Calculated properties

DFT-HSE06 gives N_O–N_O in rutile GeO2 (P42/mnm) (global-minimum configuration found for each charge state) (remark: the supercell may bias an open shell's anisotropy; not checked against measurements) a min eig(P_ij), elastic dipole tensor, q = -1, E_F − E_VBM = 0 (positive for expansion) of 4.6 eV, a second-largest principal value of the elastic dipole tensor P_ij at q = -1 with the Fermi level at the valence band edge (positive sign for expansion) of 8.8 eV and a highest principal component of the elastic dipole tensor, P_max (charge state -1, Fermi level at the valence band maximum, positive for expansion of the host) of 10.0 eV.
PBEsol on HSE06 geometries gives La_Hf–Y_Hf in HfSiO4 (I41/amd) (charge 0, spin 1, about C1 symmetry, nucleus: La with 8 O at 2.29 to 2.48 Å, part of the defect, 4.84 Å from the atom with the most spin) (remark: the defect's images may have set the spin's place; the isotropic part lacks core polarization) an isotropic HFCC for lanthanum-139 of 5.59 MHz and an anisotropic ¹³⁹La hyperfine coupling constant b (A∥ = a + 2b) of 19.1 MHz.